Crystal, Space group, Case, Functional, Remark, Result, experiment
orthorhombic Fe2RhRuSi4Sr2, C222, -, MACE-MPA-0 (machine-learned potential), -, volume 17.7 Å³ per atom, -
hexagonal CdCsP, P-6m2, -, DFT (r2SCAN), -, volume 32.8 Å³ per atom, -
orthorhombic AlCaGaS4, Cmcm, -, r²SCAN+rVV10, -, volume 22.5 Å³ per atom, -
tetragonal AgCuSiTe4Zn, I-4, -, DFT (r2SCAN), -, lowest optical phonon at the zone centre (negative if imaginary) 43.54 cm⁻¹, -
TiSi2C3, P3m1, -, TM, -, volume 11.2 Å³ per atom, -
hexagonal cesium dibromoiodide, P6_3/mmc, -, rev-vdW-DF2, -, calculated band gap 1.87 eV, -
Ba2CuAu, P63/mmc, -0.75% uniaxial strain along [1-100], DFT (r2SCAN), -, volume 38.2 Å³ per atom, -
rhombohedral BiCsNa2, R-3m, -, DFT-LDA, doubtful: it relaxed to a cell whose proportions differ from the given one's by over 8%, volume 34.8 Å³ per atom, -
L21 AlCo2Fe, -, [111] axis strained uniaxially by -0.75%, DFT (PBEsol), -, calculated band gap 0.00 eV, -
orthorhombic NbPt2, Immm, sheared by +4.5% between the [100] and [001] axes, BEEF-vdW, without LO-TO splitting, top optical phonon 188 cm⁻¹, -
CsRbThSnS4, P2/m, -, r²SCAN+SOC, -, energy of formation -1.58 eV per atom, -
orthorhombic zirconium diselenide, Cmc2_1, -, DFT-LDA, -, calculated band gap 0.38 eV, "ZrSe2 (P-3m1): optical gap 1.2 eV (nominal composition, actually Se-deficient, optical measurements)"
trigonal CuH6IrK2, P-3m1, (0001) in-plane biaxial strain of +0.5%, hybrid DFT (HSE06), without LO-TO splitting, top optical phonon 2006 cm⁻¹, -
Ba3Ga2O6, I4/mmm, -, DFT (PBEsol), -, elastic Debye temperature 367.1 K, -
tetragonal Al3FeMn2, P4/mmm, sheared by +4.5% between the [001] and [110] axes, DFT (PBEsol), without LO-TO splitting, top optical phonon 384 cm⁻¹, -
orthorhombic Cu2O6SiSn, Pmm2, sheared by +2.25% between the [100] and [010] axes, hybrid DFT (HSE06), not the ground state, lowest optical phonon at the zone centre (negative if imaginary) 22.51 cm⁻¹, -